DFT results

When MgK$_{2}$SnS$_{4}$ (space group No. 111) is calculated with LDA (remark: doubtful), the reciprocal of the direction-averaged inverse hole effective mass is 1.742 m₀.
When MgGa2Te4 (space group P-42m) is calculated with PBEsol, the calculated E$_{g}$ (direct) is 0.657 eV.